| crystal | space group | theory | Pd-site bond length averaged over the 12 nearest neighbours [Å] |
|---|---|---|---|
| Pt$_5$Pd | #12 | DFT (PBEsol) | 2.761 |
| FeCoPdNi | P2/m | DFT (PBEsol) | 2.560 |
| Pd$_2$Co$_5$ | #12 | DFT (PBEsol) | 2.559 |
| PdNi5 | C2/m | DFT (PBEsol) | 2.546 |